Computed values

HSE06 on r2SCAN geometries predicts that an In atom (bonded to 6 O; to 5 O without the defect; 3.94 Å from the defect) at an O vacancy (charge +2; the missing O was bonded to 4 Zn; nearest metals Zn at 1.9 Å, Zn at 2.2 Å, Zn at 2.4 Å, Zn at 2.7 Å and Zn at 2.9 Å) in a-In–Ga–Zn–O with cation ratio In:Ga:Zn = 1:1:2 (remark: such values missed their lab check, which had only other elements; a learned potential made the glass) has an indium-115 quadrupolar coupling C_Q of 258 MHz.